amorphous In-Ga-Zn-O (In:Ga:Zn = 1:2:1), Ga atom (bonded to 4 O; 3.48 Å from the defect) at interstitial H (charge -1; as H on metal; nearest metals Ga at 1.6 Å, In at 2.1 Å, Zn at 2.9 Å, Zn at 3.4 Å and Zn at 3.4 Å)
functional: LAK on r²SCAN geometries
remark: such values missed their lab check; a learned potential made the glass; usually not the lowest form at this charge; includes a lasting rearrangement of the glass; the sign means little, as η is near 1
⁷¹Ga QCC (C_Q): 18.0 MHz

adsorbate-free GaP(110), reaction Ga(C2H5)3(g) → Ga(C2H5)2* + C2H5* (dissociative adsorption; Ga(C2H5)2 goes to the P atom and C2H5 to the Ga atom) at two bonded surface atoms (bare Ga and bare P), lateral cell size 1.25 nm²
functional: r²SCAN+rVV10
remark: charges from the smooth valence density
Bader charge summed over the atoms from the gas phase, adsorbed products: 0.05 e

ferroelectric Pca2_1 HfO2(001) film sandwiched between Ti-terminated TiN(111) electrodes under short-circuit conditions, 8 cation planes thick, rock-salt TiN strained to fit the film, abrupt single-domain model, polarization counted from cubic fluorite, with 1/2 O removed and 1/2 F added for each outermost cation at its top interface, polarized away from the top interface
functional: RPBE on r²SCAN+rVV10 geometries
remark: the same calculation in HSE06 missed its lab check
electron Schottky barrier height with polarization pointing away from the interface: 1.23 eV
Φn (P pointing toward the interface): 1.22 eV
Φp (P pointing away from the interface): 3.34 eV
Φp (P pointing toward the interface): 3.35 eV

fluorinated monoclinic HfO2(-111), with 18.3 F per nm², after 2.3 exchanges per nm² of O for 2 F, one impact of a neutral 25 eV Ar atom, incident along the normal, on a line that passes 1.32 Å from F 1.0 Å above the top and 0.56 Å from Hf 0.5 Å below the top, slab at 0 K, at the moment of the greatest force on the projectile
functional: r2SCAN
remark: not checked against measurements; one trajectory, not a mean
E_pot relative to the resting slab plus the isolated projectile: 11.26 eV

alpha-Al2O3 (R-3c), Ga on Al's site next to Mg on Al's site, charge +1, spin 1, about C1 symmetry, nucleus: Ga with 6 O at 1.90 to 2.06 Å, part of the defect, 4.86 Å from the atom with the most spin
functional: DD-PBE0 on HSE06 geometries
remark: the isotropic part lacks core polarization
isotropic hf interaction constant a of ⁶⁹Ga: -5.19 MHz
b(⁶⁹Ga) (axial hf term, A∥ = a + 2b): 0.46 MHz

vapor-phase conversion of RuCl2(CO)2 into RuH(CH3)Cl2(CO)2 via CH4 oxidative addition
functional: ωB97X-D3(BJ)
remark: a species has a lower, rearranged form
r(C···H) in the product (cleaved bond): 3.31 angstrom
Mayer bond order (MBO) of the cleaved C–H bond in the product: 0.00
length of the newly formed Ru–C bond in the product: 2.11 angstrom
product Mayer bond order for the newly created Ru–C bond: 1.00
length of the newly formed Ru–H bond in the product: 1.55 angstrom
product Mayer bond order for the newly created Ru–H bond: 0.85

polar orthorhombic (Pca21) HfO2 with Sn on 6.25% of the cation sites, (001) film at 0% biaxial strain, one quasi-random Hf30Sn2O64 cell, lowest unconstrained path found for polarization reversal in 32 formula units
functional: r²SCAN+rVV10
average volume per cation in the transition-state structure: 33.17 Å³
calculated band gap (at the transition state): 4.45 eV

amorphous In-Zn oxide (In:Zn = 5:1), O atom (bonded to 4 In; 3.97 Å from the defect) at interstitial H (charge -1; as H on metal; nearest metals In at 1.8 Å, In at 2.1 Å, In at 2.8 Å, In at 3.1 Å and In at 3.2 Å)
functional: r2SCAN
remark: not checked against measurements; a learned potential made the glass; usually not the lowest form at this charge; without the cell's charged background, about 0.2 eV higher per unit of positive charge; with the core hole its sign may differ
initial-state O 1s core-level shift (CLS) from the mean O binding energy in the defect-free film: 0.35 eV
O 1s binding energy shift without final-state effects, relative to the same atom in the absence of the defect: 0.06 eV